Formula	Space group	System	Method	Result
Zn4SbB3O10	Cm	-	PBE+D3	energy of formation -1.76 eV per atom
YScO3 (yttrium orthoscandate)	P2/m	(001) in-plane biaxial strain of +1%	LDA	hole mass (harmonic mean over directions) 0.874 m_e